Computed values

LDA predicts that HfTiGe₂(0 1 0) surface (Amm2, No. 38) (slab thickness = 7.5 Å) has a mean nearest-neighbor separation of 2.642 Å, a distance between the top and bottom atomic planes of the slab of 5.908 Å and a minimum interatomic distance of 2.581 Å.
SevenNet-0 (machine-learned potential) predicts that the (010) surface of PdNiSi (Amm2) (11.2 Å film) has a surface energy per unit area of 1.1 J/m².
PBE0@PBE predicts that Cd₅S₄Se (Imm2, No. 44) has a calculated E_gap of 2.5 eV.
LDA gives a neutral S vacancy (next to 3 Hf) in a sheet of Hf2ZrS6 (27-atom cell) an electron work function of 5.3 eV.
r²SCAN gives Al₅Ga₃PAs₇ (Cm, No. 8) a mixing energy relative to Ga₈PAs₇ and Al₈PAs₇ in the Cm structure of 3.917 meV per atom.
MACE-MPA-0+D3(BJ) (machine-learned potential) gives a neutral vacant P site (site 2 of 5) in Ga₆P₅As (P3m1, No. 156) (36-atom simulation cell, with respect to the elemental phases) an E_form of 2.7 eV.
LDA gives the (001) surface of rock-salt RbBr (Fm-3m) (10.2 Å film) an EA of 1.2 eV.
PBEsol gives Zr₃MoC₄(0 1 0) surface (C2/m, No. 12) (slab thickness = 6.5 Å) an electronic DOS in a window of about ±0.2 eV centered on the Fermi energy of 0.382 states/eV per atom.
PBE predicts that a neutral vacant Pt site in Pt₂Al₃ (P3̄m1, No. 164) (Al-rich case, periodic cell with 30 atoms) has an E_form of 0.6 eV.
PBEsol gives the (010) surface of CoNiSi (Pnma) (7.3 Å film) a surface energy per unit area of 2.6 J/m².
LDA predicts that NiGe(112̄0) surface (R3̄m, No. 166) (slab thickness = 8.4 Å) has an electronic DOS in a window of about ±0.2 eV centered on the Fermi energy of 0.570 states/eV per atom.
r2SCAN+rVV10 gives a 2D sheet of GeBiSbTe₄ (R3m, No. 160) (1L) (remark: doubtful: it includes the strain energy of another functional's geometry) a heat of formation of -0.1 eV/atom.